DFT results

compound & symmetry & case & functional & remark & result \\
\hline
InRe7Te8Se8Cl32 & P1, no. 1 & - & HSE06+D3 & - & theoretical minimum vertical gap between the valence and conduction bands 1.65 eV; calculated density 4.56 g/cm3 \\
W3Se10 & C2 & - & r2SCAN+rVV10 & - & volume 24.9 Å^3/atom \\
Ti7MoN8 & Fm-3m, no. 225 & - & r2SCAN & - & volume 9.5 Å^3/atom \\
Nd3AsSe3 & I4132, no. 214 & - & r2SCAN+rVV10 & 4f moments left out & magnetic moment 0.00 μB per atom \\
Rb2HgF4 & Cmce, no. 64 & - & DD-r2SCANH with spin-orbit coupling & - & theoretical band gap E_g 6.42 eV \\
Cu3GeS4 & I-42m, no. 121 & slab: large & RPBE & −0.28 eV and +0.02 eV on other faces & E_ads(COOH) − E_ads(HCOO) (RPBE) 0.07 eV \\
TiWRe2 & Fm-3m & (211) surface & PBEsol & - & E_vac − E_F 4.26 eV \\
TeSe3 & P3121, no. 152 & - & HSE06 & - & theoretical minimum vertical gap between the valence and conduction bands 1.32 eV; theoretical electronic band gap E_g with SOC included 0.99 eV \\